amorphous InGaZnO4, O atom (bonded to 1 In, 1 Ga and 1 Zn; 1.95 Å from the defect) at an O vacancy holding two H (charge +2; as one H on metal and a hydroxyl; the missing O was bonded to 3 In and 1 Zn; nearest metals In at 1.8 Å, Zn at 2.0 Å, In at 2.4 Å, In at 2.6 Å and Ga at 3.5 Å) by LAK on r²SCAN geometries (remark: such values missed their lab check; a learned potential made the glass; includes a lasting rearrangement of the glass) -> oxygen-17 quadrupolar coupling C_Q 2.89 MHz